Computed values

According to r2SCAN, the (10-10) surface of Al₃Ga₂PtSc₃ (P-62m, no. 189) (17.3 Å thin film) has a work function of 3.76 eV.
According to HSE06, Fe_Ga in GaAuHf₄N₂ (P-6m2, no. 187) (1 out of 4) has a density of states within about 0.4 eV of the Fermi energy of 0.292 states/eV per atom, a spin polarisation in the vicinity of the Fermi level of 2.45 %, a cell spin magnetic moment of 3.095 μ_B and a largest local spin magnetic moment μ_spin of 3.257 μ_B.
According to PBEsol, Ga_Si in Re₄YSi₂ (P4₂/mnm, no. 136) (1 out of 8) has a density of states within about 0.4 eV of the Fermi energy of 0.479 states/eV per atom.
According to r2SCAN, Sn_Ga in GaZn₃Ca (I4mm, no. 107) (1 out of 5) has a density of states within about 0.4 eV of the Fermi energy of 0.367 states/eV per atom.
According to PBEsol, CuIr₂Sr₂Si₃ (Amm2, no. 38) has an atomic volume of 18.5 A^3/atom.
At the HSE06 level, neutral Oᵢ in IrCs₃F₆ (C2/m, no. 12) (30-atom cell, μi = μi(pure element)) (remark: doubtful: it includes the strain energy of another functional's geometry) shows a formation energy of 0.14 eV.
According to r²SCAN+D3(BJ), platinum-site vanadium in PtSSe (R-3m, no. 166) (1 out of 8) (remark: doubtful: the moment doesn't fit the electron count, so bands are partly filled on this k-mesh) has a computed electronic gap between occupied and empty levels of 0.000 eV.
At the HSE06 level, Si₈CGe₇ (Pm, no. 6) shows a density of states within about 0.4 eV of the Fermi energy of 0.035 states/eV per atom.
According to r²SCAN+D3(BJ), neutral Al_Sb (site 7 of 7) in AlGa₇AsSb₇ (R3m, no. 160) (supercell of 48 atoms) has a computed electronic gap between occupied and empty levels of 0.000 eV.
According to MS-PBEl, Al₈NbTi₃ (Cm, no. 8) has a computed energy band gap of 0.00 eV.
At the PBEsol level, In substituting for Fe (next to 4 Fe and 4 Ge) in Fe3Ge (Fm-3m) (4.17% In) shows a lattice parameter along the a axis of 5.703 Å, a mean dopant–neighbour distance over the 8 closest atoms of 2.615 Å and a volumetric strain based on volume per atom of 3.852 %.
According to HSE06, a neutral Nb-on-V antisite in Nb3WVC5 (R3m) (40-atom cell, from the pure elements) (remark: doubtful: it includes the strain energy of another functional's geometry) has a formation energy of -0.94 eV.